Simulation summary

Q: What does r²SCAN give for a Zn atom (bonded to 4 O; 3.07 Å from the defect) at interstitial H (charge +1; as a hydroxyl; nearest metals Zn at 2.3 Å, In at 2.5 Å, Zn at 2.8 Å, In at 2.9 Å and Zn at 3.1 Å) in melt-quenched amorphous InGaZnO<sub>4</sub> (quench rate 270 K/ps) (remark: such values missed their lab check; a learned potential made the glass)?
A: The C_Q (e²qQ/h) of ⁶⁷Zn is -20.6 MHz and the EFG tensor asymmetry is 0.60.